Computed values

As substituting for Cu at an intrinsic stacking fault (ISF) on (111) in cubic Cu (#225) was studied in RPBE on r²SCAN geometries (remark: not checked against measurements), where its segregation energy at the site closest to the fault plane (negative = bound) equals -0.097 eV.

A free-standing 1.88 nm thick (110) film of CoSi2 (Fm-3m) (10 atomic layers) was studied in PBEsol on rescaled r²SCAN geometries, where its electronic density of states at the Fermi energy, N(EF) equals 0.378 states/(eV atom).

Within r²SCAN-D4//ωB97X-D3(BJ), the gas-phase EI fragmentation CHF2CF2CH2F + e⁻ → [CHF2CF2CHF]⁺ + H + 2e⁻ (parent molecule: 1,1,2,2,3-pentafluoropropane) is found to have a thermodynamic energy threshold E_thr at 0 K of 13.26 eV.

the wet-etch reaction in which aqueous HF2⁻ breaks the Si-Si bond of silicon modeled as a Si(SiH3)(OH)F-SiH3 cluster (extra explicit waters: 3, etchant: 1 M, mechanism: associative) was studied in r²SCAN-D4/SMD//B3LYP-D4 (remark: this method missed its lab check; the change with temperature is unreliable), where its log10 of the Eyring rate constant per bond (s⁻¹) at 80 °C and 1 M etchant equals 4.2.